Calculated properties

We ran rev-vdW-DF2 on the reaction Ti(N(CH3)2)2Cp(NH)* → Ti(N(CH3)2)2CpN* + H* on N/Ti-terminated TiN(100) (remark: this method puts whole depositions too far uphill) and found that its reaction energy at infinite separation of the adsorbed species is 0.83 eV.

When Ti-substituted Pca2₁ Hf0.5Zr0.5O2, 6.25% of cation sites ((111)-oriented film at -2% biaxial strain, single Hf15Zr15Ti2O64 special quasirandom structure) is calculated with DFT-PBEsol (remark: not checked against measurements), the tr(ε^S)/3 (static, relative) is 24.5, the out-of-plane static relative permittivity of the film, strain-clamped is 26.3, the average high-frequency dielectric constant ε_∞ is 5.49, the low-frequency dielectric constant along [100], the long axis, at constant strain is 21.7, the ε_22^S (static) is 26.8 and the ε_33^S (static, polar axis c) is 25.2.

When H3O⁺-assisted hydrolysis of Ge(OH)3–OGe(OH)3 (a cluster mimicking GeO2) at the Ge–O bond in water (microsolvated by 3 extra waters, 1 mol/L etchant, associative route) is calculated with r²SCAN-D4/SMD//B3LYP-D4 (remark: this method missed its lab check; probably too high, as the hydronium must stay beside the bond), the activation free energy at 25 °C (largest rise from the reactants or any earlier minimum) is 45.9 kJ mol⁻¹ and the per-bond log10 TST rate (rate in s⁻¹) for 1 M etchant at T = 25 °C is 4.8.

When sulfur at the coincidence-lattice interface between the (001) faces of Cu and TiN (one impurity atom per 0.83 nm², near-coincidence match of 13:9 surface cells, in-plane rotation 33.7°, misfit accommodated by straining TiN 1.5% and 1.5%) is calculated with DFT-r2SCAN (remark: not checked against measurements; an idealized interface, with no sites tried inside the TiN), the solute segregation energy to the lowest-energy site from a substitutional site in bulk Cu (negative if bound) is -1.49 eV.

When the gas-phase reaction ZnMeEt → ZnEt + Me is calculated with a collision-limit estimate on PBE0-D3(BJ) (remark: not checked against measurements), the log10 of the upper limit to the high-pressure-limit rate constant (s⁻¹) at 200 °C is -14.3, the log10 of the upper limit to the high-pressure-limit rate constant (s⁻¹) at 300 °C is -8.7 and the log10 of the upper limit to the high-pressure-limit rate constant (s⁻¹) at 400 °C is -4.7.

We ran optB88-vdW//rev-vdW-DF2 on the reaction C2H5* → C2H4* + H* on Al-terminated θ-CuAl2(001) precovered with 10.9 N per nm² (1.46 nm² cell) (remark: not checked against measurements; the surface itself rearranges; may include a further rebuilding of the surface) and found that its reaction energy at infinite separation of the adsorbed species is 0.90 eV.

We ran r²SCAN+rVV10 on an unsupported 8-cation-layer HfO2 (-101) slab cleaved from the monoclinic P21/c phase (H2O coverage of 3 per 35 Å² on each side) (remark: not checked against measurements; sensitive to the arrangement of H) and found that its d_1,2 (cation layers numbered from the higher-E_vac surface) is 1.995 Å, its d_2,3 (cation layers numbered from the higher-E_vac surface) is 1.986 Å, its d_3,4 (cation layers numbered from the higher-E_vac surface) is 1.971 Å, its d_4,5 (cation layers numbered from the higher-E_vac surface) is 1.980 Å, its d_5,6 (cation layers numbered from the higher-E_vac surface) is 1.973 Å and its d_6,7 (cation layers numbered from the higher-E_vac surface) is 1.987 Å.

When an O atom (bonded to 1 In and 2 Ga; 3.03 Å from the defect) at an O vacancy holding one H (charge +1; as H on metal; the missing O was bonded to 3 In and 1 Ga; nearest metals Ga at 1.8 Å, In at 2.3 Å, In at 2.4 Å, Ga at 3.2 Å and In at 3.3 Å) in amorphous In-Ga oxide (In:Ga = 1:1) is calculated with HSE06 on r²SCAN geometries (remark: such values missed their lab check; a learned potential made the glass), the NQCC C_Q for ¹⁷O is 6.04 MHz.

When the IrSi(011) slab with one Ti atom substituted at the Ir site 3.5 Å below its Si-terminated surface (b < a < c setting) is calculated with rev-vdW-DF2, the height h of Ti above the top atoms of the bare surface is -3.30 Å, the off-site displacement of Ti is 0.22 Å, the r(Ti–nearest Si) is 2.58 Å, the r(Ti–nearest Ir) is 2.64 Å, the partial charge on Ti from Bader analysis is 1.32 e and the maximal displacement magnitude among host atoms is 0.26 Å.

When a full inhibitor layer of acetylacetone (enol) (bound by Hacac + OH* → C5H7O2* + H2O) on methylated a-SiO2 representing SiOCH, with surface densities of 2.8 nm⁻² for Si-CH3 and 1.4 nm⁻² for OH (1.45 nm² slab cell, inhibitor loading 0.7 molecules/nm²) is calculated with r²SCAN+rVV10 (remark: another form might fill its gaps; one patch of a glass that a learned potential made; the slab may have a lower form; this layer may not form), the highest occupied level of the slab relative to vacuum is -6.47 eV and the energy of the slab's lowest empty electronic level with the vacuum level at zero is -2.59 eV.

We ran DFT-r2SCAN on the asymmetric 61.9° grain boundary (1 -5 5)/(-7 -1 1) (Σ17) in CsCl-type IrAl and found that its radius of the largest sphere containing no nuclei is 2.23 Å.

We ran DFT-r2SCAN on an O atom (bonded to 2 Ga and 1 Zn; 2.53 Å from the defect) at an O vacancy (charge +2; the missing O was bonded to 1 Ga and 3 Zn; nearest metals Zn at 2.3 Å, Zn at 2.4 Å, Ga at 2.7 Å, Zn at 2.7 Å and Zn at 3.2 Å) in gallium zinc oxide (amorphous, 1 Ga per 5 Zn) (remark: not checked against measurements; a learned potential made the glass; without the cell's charged background, about 0.2 eV higher per unit of positive charge; with the core hole its sign may differ) and found that its ΔE_B(O 1s, initial state) with respect to the pristine-film O average is 0.12 eV and its O 1s BE shift (initial state only, same atom, defective minus pristine) is 0.11 eV.